Computed values

crystal & space group & case & functional & remark & result \\
\hline
PdAu$_{8}$Zn$_{6}$(0001) surface & R$\bar{3}$ & 10.6 Å thick film & hybrid DFT (HSE06) & doubtful: it includes the strain energy of another functional's geometry & specific surface energy 0.73 J m⁻² \\
calcium pyroniobate & Fd$\bar{3}$m & Cr$_{\mathrm{Nb}}$, 1 out of 8 & DFT (r2SCAN) & - & net magnetic moment of the simulation cell (spin only) 1 μ_B \\
BaCaZnTe$_{3}$ & Cmcm & Va$_{\mathrm{Te}}^{0}$ (5-fold site), 36-atom supercell, elemental reference states & DFT (r2SCAN) & - & formation enthalpy 2.81 eV \\
Fe$_{5}$Si$_{3}$ & Im$\bar{3}$m & Mn$_{\mathrm{Fe}}$ (next to 8 Fe), Mn doping level: 5% & WC & - & near-Fermi-level density of states (DOS, window half-width ≈ 0.4 eV) 0.535 states/eV per atom; near-E$_{F}$ spin polarization 39.88 %; net magnetic moment of the simulation cell (spin only) 14.58 μ_B; max. atomic spin moment m$_{s}$ 2.538 μ_B \\
Hf$_{4}$FeGa(101) surface & P4/mcc & 8.3 Å thick film & MS1 & - & work function 3.78 eV \\
Ca3PdZn8 & C2/m & Cd substituting for Ca (16-fold site), 1 in 9 & DFT (r2SCAN) & - & a 9.252 Å; b 5.338 Å; c lattice constant 9.186 Å; average nearest-neighbor distance at the 16-coordinate dopant site 3.196 Å; ΔV/V (per-atom volumes) -1.552 % \\
SnGe$_{2}$SiSe$_{8}$ & P2 & Al$_{\mathrm{Ge}}$ (site 2 of 2), 1 out of 8 & hybrid DFT (HSE06) & doubtful: it includes the strain energy of another functional's geometry & ΔE$_{sub}$ -0.29 eV \\
Ca$_{5}$Zn$_{4}$Ga(110) surface & P4/mmm & 10.2 Å thick film & PET-OMat-S (machine-learned potential) & - & specific surface energy 0.55 J m⁻² \\
TaNbMo$_{2}$P$_{4}$ & P3m1 & Nb$_{\mathrm{i}}^{0}$, 48-atom supercell, elemental reference states & hybrid DFT (HSE06) & doubtful: it includes the strain energy of another functional's geometry & formation enthalpy 5.96 eV \\
Hf$_{3}$S$_{5}$Te & P3m1 & Sb$_{\mathrm{Te}}$, 1 out of 4 & r²SCAN+D3(BJ) & - & near-Fermi-level density of states (DOS, window half-width ≈ 0.4 eV) 0.180 states/eV per atom \\
Cs$_{2}$Ru$_{4}$As$_{3}$P & Amm2 & - & SevenNet-0 (machine-learned potential) & - & Hill-averaged shear modulus G$_{H}$ 17.04 GPa; Hill-averaged Young's modulus 44.66 GPa; ω$_{max}$(Γ) of the simulation cell 307.5 cm^-1; mixing enthalpy with respect to I4/mmm CsRu$_{2}$As$_{2}$ and I4/mmm CsRu$_{2}$P$_{2}$ 8.719 meV/atom; Poisson's ratio (Voigt–Reuss–Hill average) 0.311; polycrystalline longitudinal elastic wave velocity v$_{l}$ 3.151 km s⁻¹ \\
MnCo3PtNi3 & Pmm2 & Fe substituting for Pt, 1 in 4 & PET-OMat-S (machine-learned potential) & - & ΔE$_{sub}$ 0.04 eV \\